Computed values

rev-vdW-DF2 gives 1T-NbTe2 (No. 164) (-1% uniaxial strain along [1-100]) an electronic density of states near the Fermi level (within about 0.2 eV) of 0.691 states/eV per atom, an average Fermi velocity of 4.209 10⁵ m/s, a strain energy per atom of 0.735 meV per atom and a uniaxial normal stress (compression negative) of -0.878 GPa.
DFT-HSE06 predicts that PtMn3B2 (No. 42) has an electronic density of states near the Fermi level (within about 0.2 eV) of 0.252 states/eV per atom, a degree of spin polarisation around EF of 2.58 % and a max. atomic spin moment ms of 3.909 Bohr magnetons.
DFT-r2SCAN predicts that LaScSbTe (No. 160) has an electronic density of states near the Fermi level (within about 0.2 eV) of 0.478 states/eV per atom, an average Fermi velocity of 5.324 10⁵ m/s, a Drude plasma energy ħω_p averaged over directions of 3.791 eV, a basal-plane Drude plasma energy ħω_p of 3.710 eV, a ħω_p,c of 3.946 eV and a directionally averaged resistivity–mean free path product of 20.52 10⁻¹⁶ Ω m².
DFT (LDA) gives PtCu3 (No. 12) (on the lattice of PtAu3) an electronic density of states near the Fermi level (within about 0.2 eV) of 0.446 states/eV per atom and an average Fermi velocity of 5.884 10⁵ m/s.
DFT-PBEsol predicts that Ti2ZnSn (No. 123) has an electronic density of states near the Fermi level (within about 0.2 eV) of 0.989 states/eV per atom, an average Fermi velocity of 2.666 10⁵ m/s, a G_VRH of 43.11 GPa, a VRH-averaged elastic modulus E of 114.8 GPa, a single-crystal elastic constant C11 of 182.4 GPa and a single-crystal elastic constant C12 of 82.01 GPa.
r²SCAN+SOC predicts that W3TiC4 (Amm2) has an electronic density of states near the Fermi level (within about 0.2 eV) of 0.538 states/eV per atom.
DFT (LDA) predicts that YNi2GeP (I4mm) has an electronic density of states near the Fermi level (within about 0.2 eV) of 0.430 states/eV per atom.
DFT-r2SCAN gives Sn2PbSi (P3m1) (at 1.5 GPa) an electronic density of states near the Fermi level (within about 0.2 eV) of 0.173 states/eV per atom.
BEEF-vdW predicts that Ta2V2CN (Imm2) has an electronic density of states near the Fermi level (within about 0.2 eV) of 0.848 states/eV per atom.
DFT-r2SCAN predicts that KNi2Se2 (No. 139) has an electronic density of states near the Fermi level (within about 0.2 eV) of 1.117 states/eV per atom, a Drude plasma energy ħω_p averaged over directions of 3.311 eV, a basal-plane Drude plasma energy ħω_p of 3.709 eV, a ħω_p,c of 2.321 eV, a directionally averaged resistivity–mean free path product of 13.17 10⁻¹⁶ Ω m² and a resistivity–mean free path product in the basal plane of 10.28 10⁻¹⁶ Ω m².
rSCAN predicts that hR24-WB3 has an electronic density of states near the Fermi level (within about 0.2 eV) of 0.098 states/eV per atom.
WC predicts that YZrSb (No. 129) has an electronic density of states near the Fermi level (within about 0.2 eV) of 0.947 states/eV per atom.
DFT-HSE06 gives ZrGeSb (No. 129) (+2% uniaxial strain along [001], other dimensions held) an electronic density of states near the Fermi level (within about 0.2 eV) of 0.290 states/eV per atom, a strain energy per atom of 5.475 meV per atom and a uniaxial normal stress (compression negative) of 4.233 GPa.
AM05 gives NiCuAl (No. 38) (on the lattice of NiCuGa) an electronic density of states near the Fermi level (within about 0.2 eV) of 0.368 states/eV per atom.
DFT-HSE06 predicts that Sn7Ge (No. 8) has an electronic density of states near the Fermi level (within about 0.2 eV) of 0.031 states/eV per atom.
WC predicts that hexagonal MoP (+0.5% biaxial strain in the (0001) plane) has an electronic density of states near the Fermi level (within about 0.2 eV) of 0.404 states/eV per atom, an average Fermi velocity of 6.044 10⁵ m/s, a strain energy per atom of 0.914 meV per atom and an avg. in-plane stress (+ = tension) of 1.875 GPa.